HSE06-D3(BJ)//r²SCAN+rVV10 gives the etch step *ZrCl2 + HCl(g) → *ZrCl2-Cl + H (on 1 O), where Cl is shared with Zr (HCl splitting its H-Cl bond; once the site has reacted with 2 HCl) on clean monoclinic ZrO2(001) surface (A_cell = 1.07 nm²) (remark: the surface is metastable, as it has a lower form) a calculated gap of the thin slab with its surface states (before the step) of 4.94 eV, a highest occupied level of the slab (before the step, relative to vacuum) of -8.24 eV, a lowest unoccupied level of the slab (before the step, relative to vacuum) of -3.31 eV and a calculated gap of the thin slab with its surface states (with the products adsorbed) of 4.82 eV.

HSE06-D3(BJ)//r²SCAN+rVV10 gives the etch step (*O)SiF2(CH3) + HCl(g) → *OH + SiClF2(CH3)(g) (HCl breaking the last Si-O back bond) on α-cristobalite SiO2(101) surface with 4.9 single silanols/nm² (A_cell = 1.63 nm²) a calculated gap of the thin slab with its surface states (before the step) of 7.76 eV, a highest occupied level of the slab (before the step, relative to vacuum) of -9.04 eV, a lowest unoccupied level of the slab (before the step, relative to vacuum) of -1.28 eV, a calculated gap of the thin slab with its surface states (after the step, with any gaseous product gone) of 7.76 eV, a highest occupied level of the slab (after the step, with any gaseous product gone, relative to vacuum) of -9.20 eV and a lowest unoccupied level of the slab (after the step, with any gaseous product gone, relative to vacuum) of -1.44 eV.

HSE06-D3(BJ)//r²SCAN+rVV10 gives the etch step (*Ge)(*GeH)(*Si)SiH + Cl2(g) → (*Ge)(*GeH)SiHCl + *SiCl (Cl2 breaking the Si-Si back bond) on hydrogen-passivated Si0.5Ge0.5(100)-2×1 surface with a single H bonded to every dimer atom (reactant geometry at Si: r(Si–H) = 1.49, r(Si–Si) = 2.36, r(Si–Ge) = 2.40 and 2.45 Å, scissile bond 2.36 Å, A_cell = 1.22 nm²) (remark: its k-points omit Γ, so the gap may be too wide; one random arrangement of the alloy) a calculated gap of the thin slab with its surface states (before the step) of 2.07 eV, a highest occupied level of the slab (before the step, relative to vacuum) of -5.27 eV, a lowest unoccupied level of the slab (before the step, relative to vacuum) of -3.20 eV, a calculated gap of the thin slab with its surface states (after the step, with any gaseous product gone) of 2.12 eV, a highest occupied level of the slab (after the step, with any gaseous product gone, relative to vacuum) of -5.61 eV and a lowest unoccupied level of the slab (after the step, with any gaseous product gone, relative to vacuum) of -3.49 eV.

r²SCAN+rVV10 gives the etch step SF4(g) → F (on 2 Zn) + SF3 (on 1 O) (SF4 breaking its S-F bond) on bare (10-10) surface of wurtzite ZnO (A_cell = 1.34 nm²) a calculated gap of the thin slab with its surface states (before the step) of 1.23 eV and a calculated gap of the thin slab with its surface states (with the products adsorbed) of 1.26 eV.

HSE06-D3(BJ)//r²SCAN+rVV10 gives the reaction Sn (adatom) + Al (top layer) → Sn (top layer) + Al (adatom) (incorporation of an adatom) on clean AlAs(110) (1.36 nm² cell) (remark: its k-points omit Γ, so the gap may be too wide) a calculated gap of the thin slab with its surface states (with Sn as an adatom) of 1.62 eV, a highest occupied level of the slab (with Sn as an adatom, relative to vacuum) of -5.29 eV, a lowest unoccupied level of the slab (with Sn as an adatom, relative to vacuum) of -3.67 eV, a calculated gap of the thin slab with its surface states (with Sn in the top layer, and the Al atom that it displaced as an adatom nearby) of 2.03 eV, a highest occupied level of the slab (with Sn in the top layer, and the Al atom that it displaced as an adatom nearby, relative to vacuum) of -5.53 eV and a lowest unoccupied level of the slab (with Sn in the top layer, and the Al atom that it displaced as an adatom nearby, relative to vacuum) of -3.51 eV.

HSE06-D3(BJ)//r²SCAN+rVV10 gives the etch step HBr(g) → Br (held as an anion, near the surface but with no covalent bond to it) + H (on 1 O) (HBr splitting its H-Br bond, starting over In and O) on hydroxylated In2O3(111) (bixbyite) carrying 3.4 bridging OH groups per nm² (A_cell = 1.78 nm²) a calculated gap of the thin slab with its surface states (before the step) of 2.70 eV, a highest occupied level of the slab (before the step, relative to vacuum) of -6.47 eV, a lowest unoccupied level of the slab (before the step, relative to vacuum) of -3.77 eV and a calculated gap of the thin slab with its surface states (with the products adsorbed) of 2.38 eV.

HSE06-D3(BJ)//r²SCAN+rVV10 gives the etch step (*N)SiCl3 + HF(g) → *NH + SiCl3F(g) (HF breaking the last Si-N back bond; once the site has reacted with 2 HCl) on β-Si3N4(0001) with 6.0 Cl and 6.0 NH per nm² (1.50 nm² cell) (remark: includes the strain of a crowded layer; one edge is a state of the slab's back) a calculated gap of the thin slab with its surface states (before the step) of 5.02 eV, a highest occupied level of the slab (before the step, relative to vacuum) of -7.13 eV, a lowest unoccupied level of the slab (before the step, relative to vacuum) of -2.11 eV, a calculated gap of the thin slab with its surface states (at the transition state) of 4.99 eV, a calculated gap of the thin slab with its surface states (after the step, with any gaseous product gone) of 5.00 eV and a highest occupied level of the slab (after the step, with any gaseous product gone, relative to vacuum) of -6.90 eV.

r²SCAN+rVV10 gives the etch step (*Si)(*SiH)2SiH + F2(g) → (*Si)(*SiH)SiHF + *SiHF (F2 breaking the Si-Si chain bond) on H-terminated Si(110) (one H per surface Si atom) (A_cell = 1.25 nm²) (remark: its k-points omit Γ, so the gap may be too wide) a calculated gap of the thin slab with its surface states (before the step) of 2.07 eV.

HSE06-D3(BJ)//r²SCAN+rVV10 gives the reaction O-AlMe2* + H2O → O-AlMe(OH)* + CH4 (co-reactant's ligand exchange; following O-H* + AlMe3 → O-AlMe2* + CH4; the grafted Al is bonded to one O and one OH of the surface) on hydroxylated m-HfO2(-111) (2.3 terminal OH nm⁻², 2.3 bridging OH nm⁻²) (A_cell = 1.31 nm²) a calculated gap of the thin slab with its surface states (before the step) of 5.36 eV, a highest occupied level of the slab (before the step, relative to vacuum) of -7.18 eV, a lowest unoccupied level of the slab (before the step, relative to vacuum) of -1.82 eV, a calculated gap of the thin slab with its surface states (at the transition state) of 5.78 eV, a calculated gap of the thin slab with its surface states (after the step, with any gaseous product gone) of 5.92 eV and a highest occupied level of the slab (after the step, with any gaseous product gone, relative to vacuum) of -7.57 eV.

r²SCAN+rVV10 predicts that the reaction O-H* + WCl6 → O-WCl5* + HCl (first ligand exchange) on α-Al2O3(0001) hydroxylated to 15.3 bridging OH/nm² (A_cell = 1.37 nm²) (remark: the saddle covers only a later part of the step) has a calculated gap of the thin slab with its surface states (at the transition state) of 1.65 eV.

HSE06-D3(BJ)//r²SCAN+rVV10 gives the reaction N-H* + Ti(OiPr)4 → N-Ti(OiPr)3* + iPrOH (first ligand exchange) on AlN(10-10), with one NH2 on each top Al and one H on each top N (0.93 nm² cell) a calculated gap of the thin slab with its surface states (before the step) of 4.90 eV, a highest occupied level of the slab (before the step, relative to vacuum) of -5.94 eV, a lowest unoccupied level of the slab (before the step, relative to vacuum) of -1.05 eV, a calculated gap of the thin slab with its surface states (after the step, with any gaseous product gone) of 4.78 eV, a highest occupied level of the slab (after the step, with any gaseous product gone, relative to vacuum) of -6.24 eV and a lowest unoccupied level of the slab (after the step, with any gaseous product gone, relative to vacuum) of -1.46 eV.

HSE06-D3(BJ)//r²SCAN+rVV10 gives the etch step F2(g) → 2 F (near the surface, with no covalent bond to it), with none of the surface's bonds parted (the first reaction of F2 near the Ge-Ge dimer bond of (*Ge)2(*GeBr)GeBr) on Ge(100)-(2×1), with one Br on each dimer atom (1.28 nm² cell) (remark: its k-points omit Γ, so the gap may be too wide) a calculated gap of the thin slab with its surface states (before the step) of 1.64 eV, a highest occupied level of the slab (before the step, relative to vacuum) of -6.29 eV and a lowest unoccupied level of the slab (before the step, relative to vacuum) of -4.66 eV.

r²SCAN+rVV10 predicts that the etch step (*NH)2(*O)Si(OH) + H2O(g) → (*NH)(*O)Si(OH)2 + *NH2 (H2O breaking the Si-N back bond, with a neighbouring group of the surface as the proton's relay) on amorphous Si2N2O with 1.7 NH2, 3.4 OH and 3.4 NH per nm² (at the Si that starts bonded to O at 1.62, O at 1.66, N at 1.70 and N at 1.73 Å, whose 1.73 Å bond breaks, 1.18 nm² cell) (remark: one patch of a glass that a learned potential made; one site of one small amorphous model; the surface is metastable, as it has a lower form) has a calculated gap of the thin slab with its surface states (before the step) of 4.44 eV.

HSE06-D3(BJ)//r²SCAN+rVV10 predicts that the etch step *GaF2 + *O + HF(g) + H2O(g) → *GaF2-F + *O-H + H2O(g) (HF splitting its H-F bond over GaF2 and O, with H2O as the proton's relay) on Ga2O3(010) (β phase) with a fluorinated surface of 2.9 terminal and 8.7 bridging F per square nanometre (at a site with one Ga that starts bonded to F at 1.75, F at 1.99, O at 1.87, O at 1.87 and O at 2.05 Å, 1.37 nm² cell) (remark: the surface is metastable, as it has a lower form) has a calculated gap of the thin slab with its surface states (before the step) of 4.51 eV, a highest occupied level of the slab (before the step, relative to vacuum) of -9.86 eV, a lowest unoccupied level of the slab (before the step, relative to vacuum) of -5.35 eV, a calculated gap of the thin slab with its surface states (at the transition state) of 4.48 eV, a calculated gap of the thin slab with its surface states (after the step, with any gaseous product gone) of 4.48 eV and a highest occupied level of the slab (after the step, with any gaseous product gone, relative to vacuum) of -9.90 eV.